Task: estimate the RPBE on r2SCAN+rVV10 geometries result for one Cu atom on defect-free freestanding single-layer InSe (remark: the same calculation in r2SCAN+rVV10 missed its lab check).
Answer: binding energy at the most stable site, relative to the free atom (positive = bound) 1.24 eV

Task: estimate the LDA result for polar orthorhombic (Pca21) ZrO2 with Be on 3.12% of the cation sites and compensating vacancies on 1.56% of the O sites ((001) film at -2% biaxial strain, one quasi-random Zr31BeO63 cell) (remark: not checked against measurements).
Answer: unit-cell dimension a 5.104 angstrom, unit-cell edge b 4.934 angstrom and lattice constant c 5.101 angstrom

Task: estimate the PBE0-D3(BJ) on r2SCAN+rVV10 geometries result for one CH4 molecule in amorphous SiCN:H dielectric whose H atomic fraction is 21% (represented by Si₄₆N₃₂C₂₆H₂₈) (at the bottleneck of one cell, ring of 7 Si, 5 C and 2 N atoms, centered 1.33 Å from the nearest atom of the unperturbed glass, shortest contact H–H 1.50 Å) (remark: not checked against measurements; the glass is a bond-switching model; bonds of the glass change; for the intact gas, which may also react with the glass).
Answer: permeation barrier (highest point on the lowest-barrier path through the glass, relative to the free gas) 4.60 eV and percolation barrier for diffusion through the glass, measured from the deepest site 5.04 eV

Task: estimate the ωB97M-V//ωB97X-D3(BJ) result for the electron-induced cleavage of a free SiCl₂(C₂H₄) molecule into neutral SiCl₂, the C₂H₄⁺ fragment ion and 2 outgoing electrons (remark: not checked against measurements).
Answer: reaction threshold energy from thermochemistry at 0 K 11.12 eV

Task: estimate the optB88-vdW//rev-vdW-DF2 result for the reaction AlH(CH3)2I* → AlH(CH3)I* + CH3* on Al-terminated Al3Ta(110) (remark: the same calculation in rev-vdW-DF2 missed its lab check).
Answer: energy barrier for the surface reaction from the adsorbed initial state 0.84 eV

Q: What does ωB97X-D3(BJ) give for gaseous Al(SH)3⁺ (doublet, cation of: tris(sulfanyl)aluminium)?
A: The ZPVE is 0.795 eV, the minimum harmonic frequency ω_min is 105 1/cm and the highest vibrational frequency in the harmonic approximation is 2716 1/cm.

Q: What does r2SCAN+rVV10 give for the reaction O-Hf(OEt)3* + H2O → O-Hf(OH)(OEt)2* + EtOH (co-reactant's ligand exchange; following O-H* + Hf(OEt)4 → O-Hf(OEt)3* + EtOH; the grafted Hf is bonded to one O and one OH of the surface) on α-cristobalite SiO2(101) with 4.9 single silanols per nm² (1.63 nm² cell)?
A: The qB(reacting Hf, TS) is 2.69 e.

Q: What does r2SCAN+rVV10 give for antipolar orthorhombic (Pbca) HfO2 with Ta on 3.12% of the cation sites and N on 1.56% of the anion sites (stress-free, one quasi-random Hf31TaO63N cell) (remark: not checked against measurements)?
A: The short lattice constant of the pseudocubic cell is 4.988 angstrom, the intermediate-length cell edge in the pseudocubic setting is 5.047 angstrom and the longest pseudocubic axis is 5.216 angstrom.

Task: estimate the LDA result for the perovskite modification of SrTiO₃ (monoclinic Cc film, (110) orientation, biaxial strain of +2%) (remark: not checked against measurements; its symmetry isn't settled).
Answer: theoretical Eg 2.1 eV

Q: What does ωB97M-V//ωB97X-D3(BJ) give for the gas-phase reaction Hf(CH3O)(MeCp)2(CH3) + HOSiH2OSiH2OH → Hf(OSiH2OSiH2OH)(MeCp)2(CH3) + CH3OH (second reactant: a molecular model of a pair of neighbouring silanols; surface modeled: silica) (remark: not checked against measurements)?
A: The enthalpy of reaction at 298 K is -40.1 kJ mol⁻¹, the ΔG_rxn (100 °C, 1 bar) is -25.0 kJ mol⁻¹, the ΔG_rxn (200 °C, 1 bar) is -20.6 kJ mol⁻¹, the ΔG_rxn (300 °C, 1 bar) is -16.1 kJ mol⁻¹ and the ΔG_rxn (400 °C, 1 bar) is -11.5 kJ mol⁻¹.

Q: What does rev-vdW-DF2 on r2SCAN+rVV10 geometries give for one bismuth atom on free-standing monolayer 1H-WS₂ with one tungsten vacancy (remark: not checked against measurements; a trap on the path costs more to leave; leaving the opening costs more)?
A: The energy barrier for passing through the monolayer from the landing site is 1.41 eV.

Task: estimate the rev-vdW-DF2 result for SiH₂Cl(ads) → SiHCl(ads) + H(ads) on NiSi(111) with mixed Ni/Si termination (remark: this method missed its lab check).
Answer: energy barrier for the surface reaction from the adsorbed initial state 0.47 eV

Q: What does PBEsol give for the band of the O-H stretch of OH bonded to two Al (the lower in wavenumber of 2 such; 4 modes per cell) at the reacting site before the step O-H* + MoOCl4 → O-MoOCl3* + HCl on hydroxylated α-Al₂O₃(0001) (15.3 bridging OH/nm²) (cell area 1.4 nm²) (remark: not checked against measurements; rough, from few k-points)?
A: The IR intensity per cell summed over both in-plane directions is 110 km/mol.

Task: estimate the r2SCAN with semicore states result for a Zn atom (bonded to 4 O at 1.92 to 2.09 Å) in a-GaZnO (Ga:Zn = 1:2) (defect-free quenched configuration #2) (remark: such values missed their lab check; a learned potential made the glass).
Answer: C_Q(⁶⁷Zn) 23.1 MHz

Q: What does HSE06 give for a Fᵢ center in anatase TiO₂ (space group I4₁/amd) (μi = μi(pure element) for every species) (remark: a lower state may be missing; not checked against measurements)?
A: The formation energy E_f of the defect with charge -1 for a Fermi level at the top of the valence band is 2.49 eV.

Q: What does transition-state theory on r2SCAN+rVV10 (no better than guessing on published processes) give for the initial uptake of dichlorobis(cyclopentadienyl)hafnium after the inhibitor acetylacetone (enol) (100 Pa; a layer with a one-molecule gap in each cell wherever it stays) on clean (110) surface of tungsten in comparison with amorphous SiO₂ bearing 4.1 OH per square nanometer (at 10 Pa precursor) (remark: this method missed its lab check on sticking probabilities; first steps on ideal surfaces, not a film's selectivity; one patch of a glass that a learned potential made; the limits are for a further step that takes 1 s or no time; the reference surface relaxed to a lower form; the slab has a lower form; this approach missed its lab check on selectivity; uptake on SiO2 may be too low; uptake on W(110) may be too high)?
A: The log10 uptake-rate ratio, W(110) over SiO₂, at 150 °C (lower bound) is 0.0 and the upper bound on log10 of the uptake-rate ratio, W(110) to SiO₂, at 150 °C is 2.0.

Task: estimate the r2SCAN+rVV10 result for an adsorbed Pd adatom on a free-standing pentagonal PdSe₂ sheet one layer thick (remark: not checked against measurements).
Answer: binding energy of the free neutral atom to the sheet (positive if bound) 2.96 eV

Q: What does RPBE//rev-vdW-DF2 give for molecularly adsorbed cyclohexa-1,3-diene on rhodium (111) (chd: 1,3-cyclohexadiene) (remark: the same calculation in rev-vdW-DF2 missed its lab check)?
A: The adsorption energy (negative values indicate binding) is -0.70 eV and the formation energy with CH₄(g) and H₂(g) as reference states is 6.56 eV.

Task: estimate the r2SCAN+rVV10 result for a full inhibitor layer of 1,2-ethanedithiol (bound by ethanedithiol → C2H5S2* + ½ H2) on bare Ru(0001) (1.57 nm² cell, 3.2 molecules per nm²).
Answer: ⟨d(S–Ru)⟩ for bonds to the surface 2.37 angstrom, mean Bader charge summed over the atoms of a molecule's largest adsorbed fragment -0.50 e and dipole moment change per cell with respect to the uninhibited surface (positive end outward = positive) 2.31 e Å

Q: What does r²SCAN give for W at the Σ13 (510)[001] symmetric tilt grain boundary in bcc Mo (one solute atom per 0.76 nm²) (remark: not checked against measurements)?
A: The free surface segregation energy E_seg (bulk Mo substitutional reference, most stable site on either fracture surface, exothermic negative) is 0.00 eV.

Task: estimate the transition-state theory on r2SCAN+rVV10 result for one Ar atom in a-SiOₓ (x = 1.75, Si₄₀O₇₀ model) (bottleneck of one cell, ring = 8 Si + 7 O, d(bottleneck center–nearest atom) = 2.54 Å in the unperturbed host, guest–host d_min = 2.77 Å for Ar···O) (remark: not checked against measurements; the glass is a bond-switching model; uncertain by an order of magnitude or more; a real film may be far more permeable).
Answer: log10 permeability coefficient (mol m⁻¹ s⁻¹ Pa⁻¹) for that cell at 200 °C, dilute gas -19.1, log10 permeability coefficient (mol m⁻¹ s⁻¹ Pa⁻¹) for that cell at 400 °C, dilute gas -17.6 and log10 permeability coefficient (mol m⁻¹ s⁻¹ Pa⁻¹) for that cell at 900 °C, dilute gas -16.0

Q: What does rev-vdW-DF2 give for CH₃NH₂ on the Mo/Si-terminated (110) surface of tetragonal MoSi₂ (remark: this method missed its lab check)?
A: The adsorption energy (negative values indicate binding) is -1.37 eV and the E_form (ref. CH₄(g), NH₃(g), H₂(g)) is -0.33 eV.

Q: What does RPBE-D3//r2SCAN+rVV10 give for Sn(NMe2)4 adsorbed on amorphous HfO2 with 6.7 OH per nm² (coverage 0.84 per nm², intact) (remark: not checked against measurements; one small patch, and a learned potential made the glass; at best metastable, as a reacted form is lower in r2SCAN+rVV10; a bond of the surface opens)?
A: The E_ads (negative for stable adsorption) is -1.56 eV.

Q: What does r²SCAN give for a twin boundary on the (0001) plane of WC-type TaN?
A: The smallest distance between two N atoms is 2.85 angstrom, the nearest-neighbor N-Ta distance (shortest) is 2.21 angstrom and the smallest distance between two Ta atoms is 2.88 angstrom.

Task: estimate the r²SCAN result for an O atom (bonded to 2 Ga and 1 Zn; 3.69 Å from the defect) at interstitial H (charge +1; as a hydroxyl; nearest metals Ga at 2.6 Å, Zn at 2.7 Å, In at 2.7 Å, In at 3.0 Å and In at 3.0 Å) in a-InGaZnO₄ model prepared by cooling at 270 K/ps (remark: not checked against measurements; a learned potential made the glass; includes a lasting rearrangement of the glass; without the cell's charged background, about 0.2 eV higher per unit of positive charge; with the core hole its sign may differ).
Answer: O 1s binding energy shift in the initial-state approximation, relative to the O mean in the pristine film 0.26 eV and defect-induced initial-state shift in the O 1s binding energy of the same atom 0.00 eV

Task: estimate the B2GP-PLYP-D3(BJ)//ωB97X-D3(BJ) result for the gas-phase ion-pair formation e⁻ + SiI(OMe)2 → Si(OMe)2⁺ + I⁻ + e⁻ (remark: not checked against measurements).
Answer: reaction threshold energy from thermochemistry at 0 K 6.87 eV

Task: estimate the HSE06 on r2SCAN geometries result for an O atom (neighbours Zn at 1.97 Å (which has 3 O), Zn at 2.03 Å (4 O), In at 2.17 Å (5 O), In at 2.43 Å (4 O); 3.01 Å from the defect) at an O vacancy (charge +1; the missing O was bonded to 1 In and 2 Zn; nearest metals Zn at 1.9 Å, In at 2.0 Å, Zn at 2.4 Å, Zn at 2.8 Å and In at 3.4 Å) in a-In–Ga–Zn–O with cation ratio In:Ga:Zn = 1:1:2 (remark: not checked against measurements; a learned potential made the glass; this form is never the stable one in HSE06).
Answer: ¹⁷O isotropic hfcc -80.0 MHz, ¹⁷O HFC tensor principal value of least magnitude -66.0 MHz, principal value of A(¹⁷O) with the second-largest magnitude -67.0 MHz and ¹⁷O hyperfine tensor eigenvalue of greatest magnitude -106 MHz

Task: estimate the HSE06 result for F interstitial in amorphous Ga-Zn-O (Ga:Zn = 2:1) (fluoride site at q = -1, F–Ga bond lengths 1.98 and 2.04 Å, Fermi level at the CBM, referenced to ½F₂) (remark: a learned potential made the glass; not checked against measurements; one site in one model).
Answer: formation energy of the defect in the -1 charge state -3.27 eV

Task: estimate the HSE06 (partly with r2SCAN force constants) + T-matrix and Boltzmann transport result for a Pt_Mg center in MgO (1×10^20 uncharged defects per cm³, each with 2 unpaired electrons) (remark: the same calculation in r2SCAN missed its lab check; leaves out scattering by the defect's spin or reorientation).
Answer: mean phonon-defect scattering rate at 2 THz (force-constant perturbation only) 0.16 ns⁻¹, mean phonon-defect scattering rate at 3 THz (force-constant perturbation only) 0.86 ns⁻¹, mean phonon-defect scattering rate at 4 THz (force-constant perturbation only) 2.9 ns⁻¹, mean phonon-defect scattering rate at 6 THz (force-constant perturbation only) 14 ns⁻¹, mean phonon-defect scattering rate at 8 THz (force-constant perturbation only) 45 ns⁻¹ and mean phonon-defect scattering rate at 12 THz (force-constant perturbation only) 120 ns⁻¹

Task: estimate the r2SCAN-D4/SMD//B3LYP-D4 result for the aqueous cleavage of the Ti-O bond of TiF3-OTi(OH)3 (a cluster model of TiO2) by HF2⁻ (3 further explicit waters, etchant at 1 mol/L, a path on which the metal first binds the new group) (remark: this method missed its lab check; the metal has fewer neighbors than in many solids, so may react far more easily than its film; the metal may hold too few waters; ωB97M-V's barriers on metals are below measured ones; forms with a further bridge, which can be much lower, were left out).
Answer: largest free energy barrier at 25 °C measured from the reactants or any preceding minimum 40.7 kJ mol⁻¹ and per-bond log10 TST rate (rate in s⁻¹) for 1 M etchant at T = 25 °C 5.7

Task: estimate the r2SCAN+rVV10 result for the etch step (*Ge)GeF3 + *Ge-F → *Ge + *Ge + GeF4(g) (GeF4 leaving, with a neighbour's F; once the site has reacted with 2 F2) on Si₀.₅Ge₀.₅(100)-(2×1) surface, each dimer atom capped by one F (1.22 nm² surface cell) (remark: one random arrangement of the alloy; the saddle covers only a later part of the step).
Answer: interatomic Ge-F distance in the activated complex (bond made by the reaction) 1.72 angstrom, interatomic Ge-F distance in the activated complex (bond cleaved by the reaction) 5.02 angstrom, Ge-Ge interatomic distance at the saddle point, a bond the reaction breaks 2.94 angstrom and lower limit of the imaginary vibrational frequency at the transition state 83 1/cm

Task: estimate the PBEsol result for the band of the antisymmetric N-H stretch of weakly hydrogen-bonded NH2 bonded to Si (7 modes per cell) at the reacting site before the step N-H* + MoF6 → N-MoF5* + HF on β-Si3N4(0001) with 6.0 NH2 and 6.0 NH per nm² (1.5 nm² cell) (remark: not checked against measurements).
Answer: out-of-plane IR intensity per cell 53 km/mol